crystal & symmetry & case & functional & remark & result & expt. \\
\hline
Ba2MnNiO6 & P4/mmm & -1% uniaxial strain along [110] & PBEsol & - & net magnetic moment 0.4 μB per atom & - \\
Hf2Zr5N7 & C2/m & +2.4% biaxial strain in the (010) plane, other dimensions held & PBE & - & theoretical band gap 0.0 eV & - \\
Zr3Si3N8 & R3, rhombohedral & - & MACE-MPA-0 (machine-learned potential) & - & volume 12 Å³ per atom & - \\
W3Mo5N8 & P-3m1, trigonal & - & PW91 & - & density of states within about 0.4 eV of the Fermi level 0.394 states/eV per atom & - \\
Sn3Ge3Si4 & Imm2, orthorhombic & uniaxial strain ε = -0.75% along [010] & PBE & - & longest distance from Sn to its first shell of neighbours 2.791 Å; mean transverse strain 0.195 % & - \\
CoNiSi4 & R-3m, rhombohedral & -2.4% equibiaxial strain in (0001), other strain components zero & PET-MAD-S 1.6 (machine-learned potential) & - & energy relative to the unstrained cell 19.38 meV/atom; mean in-plane stress, positive in tension -10.98 GPa & - \\
Re2SSe3 & P-3m1 & - & LDA+SOC & - & density of states within about 0.4 eV of the Fermi level 0.660 states/eV per atom & - \\
Ti3Hf2C2N3 & I4/mmm, tetragonal & (001) in-plane biaxial strain of +2.4% & LDA & - & density of states within about 0.2 eV of the Fermi level 0.354 states/eV per atom; energy relative to the unstrained cell 22.79 meV/atom; mean in-plane stress, positive in tension 13.81 GPa & - \\
SnGeSi2O8 & Imm2, orthorhombic & - & MS2 & doubtful: it includes the strain energy of another functional's geometry & formation energy -2.1 eV per atom & - \\
In2PSb & R3m, rhombohedral & at 3 gigapascals & PBE & - & theoretical band gap 0.0 eV & - \\
HfTi3O8 & Cm, monoclinic & - & PBE & - & volume 13 Å³ per atom & - \\
rock-salt ScN & Fm-3m & - & r2SCAN+SOC & - & Poisson's ratio (Hill average) 0.189; longitudinal speed of sound in a polycrystal 10.15 km/s; transverse speed of sound in a polycrystal 6.286 km/s; elastic Debye temperature 915.7 K & Debye temperature 721 K \\
GaBPAs & R3m & - & MACE-MPA-0 (machine-learned potential) & - & elastic constant C44 39.17 GPa; Poisson's ratio (Hill average) 0.273; Vickers hardness (empirical estimate) 7.236 GPa; longitudinal speed of sound in a polycrystal 5.838 km/s; transverse speed of sound in a polycrystal 3.264 km/s; elastic Debye temperature 419.0 K & - \\
Mg3Zn2O5 & I4/mmm, tetragonal & - & MACE-MPA-0+D3(BJ) (machine-learned potential) & - & formation energy -2.4 eV per atom & - \\
Pb3Sn2Se2Te3 & I4mm, tetragonal & uniaxial strain ε = -1.5% along [110] & PBEsol & doubtful: the gap is so narrow that the bands may be inverted & mean electron effective mass 0.16 electron masses & - \\
CaMn2Pb2 & I4/mmm & spins alternating (110) planes & r2SCAN+rVV10 & - & net magnetic moment 0.0 μB per atom & - \\
HfTa3N4 & P-6m2 & - & PBEsol & - & density of states within about 0.2 eV of the Fermi level 0.194 states/eV per atom & - \\
AgCu3Ni2Sn2 & Amm2, orthorhombic & - & MACE-MPA-0 (machine-learned potential) & - & lowest optical phonon at the zone centre (negative if imaginary) 53.08 cm⁻¹ & - \\
In3Li5O4 & C2/m, monoclinic & - & PBEsol & - & density of states within about 0.4 eV of the Fermi level 0.170 states/eV per atom & - \\
Ni2VSb & Fm-3m, cubic & in the Ni2MnSb lattice & r2SCAN & - & net magnetic moment 0.5 μB per atom & - \\
SrCaTi2O6 & I-42m, tetragonal & (001) in-plane biaxial strain of +0.8% & PBEsol & - & lattice constant a 5.456 Å; lattice constant c 7.773 Å; density 4.585 g/cm³; mean distance to the nearest neighbour 2.063 Å; shortest distance from O to its first shell of neighbours 1.943 Å; longest distance from O to its first shell of neighbours 1.961 Å & - \\
CuSbPBr & P3m1, trigonal & - & MACE-MPA-0+D3(BJ) (machine-learned potential) & - & bulk modulus 49 GPa & - \\
Sc5Al2N7 & R-3m, rhombohedral & uniaxial strain ε = -1% along [0001] & PBE & doubtful: the gap is so narrow that the bands may be inverted & mean electron effective mass 0.30 electron masses & - \\
B2 NiMn & Pm-3m & +3% shear strain between [001] and [110] & MEAM (force field) & - & energy relative to the unstrained cell 3.004 meV/atom; shear stress 2.746 GPa & - \\